{"formula": "hydroxylated α-quartz SiO2(0001) (9.7 geminal OH/nm²)", "case": "surface Si atom (bonded to 3 O, and to C of the adsorbate; 1.0 Å below the adsorbate-free surface's top heavy atom) beside reacted CF2 (turned into CHF2O (with OH from the slab, on Si)), adsorbate coverage of 0.70 per nm²", "xc": "r²SCAN on r²SCAN+rVV10 geometries", "remark": "other products may be lower", "initial-state Bader charge of Si (no core hole) [e]": 3.12, "Bader charge on Si in the core-hole state, including the charge of the hole [e]": 3.02}